Calculated properties

| Formula | Symmetry | Case | Functional | Remark | Result |
|---|---|---|---|---|---|
| Ti₅WRu₆ | - | thin (001)-oriented layer, roughly 13 Å in thickness, a {110} face of the cubic parent, outermost ruthenium substituted with aluminum | DFT-HSE06 | doubtful: this k-mesh is coarse for a metal | WF 4.58 eV |
| Hf₂Zr₆ON | Fm3̄m | - | SCAN | - | calculated band gap Eg 0.00 eV |
| Pd₅Au₂Zn₂ | C2/m | point defect V_Pd (q = 0) (next to 3 Au, 6 Pd and 3 Zn), 36 atoms/cell | r²SCAN+SOC | - | near-Fermi-level density of states (DOS, window half-width ≈ 0.4 eV) 0.463 states/eV per atom |
| Fe2Pd6Cu | Fmmm | (010) surface, 10.9 Å film | optB88-vdW | - | WF 4.97 eV |
| PdAgZn₂ | P4/mmm | (110) surface, slab thickness = 8.0 Å | DFT-PBEsol | - | E_surf 1.30 J m⁻² |
| Cu6Zn | R-3 | Li substituting for Zn, 1 in 4 | BEEF-vdW | - | near-Fermi-level density of states (DOS, window half-width ≈ 0.4 eV) 0.293 states/eV per atom |
| Ga4InAsP4 | C2 | - | DFT-HSE06 | - | calculated band gap Eg 1.96 eV |
| CaIrPtSi₂ | Cmme | point defect Ru_Ir, 1/6 substitution | DFT-r2SCAN | - | near-Fermi-level density of states (DOS, window half-width ≈ 0.4 eV) 0.360 states/eV per atom |
| Ca₂Pt₅P₂ | P4/mmm | point defect Hf_Ca (16-fold site), 1/8 substitution | r²SCAN+SOC | - | near-Fermi-level density of states (DOS, window half-width ≈ 0.4 eV) 0.287 states/eV per atom |
| BaRh₂Ge₂ | I4/mmm | (101) surface, slab thickness = 7.9 Å | DFT-r2SCAN | - | ⟨dNN⟩ 2.606 Å; distance between the top and bottom atomic planes of the slab 6.473 Å; minimum interatomic distance 2.360 Å |
| marcasite-type OsTe₂ | - | (100) surface, slab thickness = 10.5 Å | DFT-r2SCAN | doubtful | WF 4.64 eV |
| Ga5AlAs3Sb3 | Cm | - | PBEsol+D3 | - | calculated maximum bandgap in the neighbourhood of the Fermi energy 0.281 eV; calculated occupied-unoccupied gap 0.281 eV |